## ZrSrP$_2$O$_8$ (space group P$\bar{3}$m1)
LDA+U results
electron effective mass: 0.73 m_e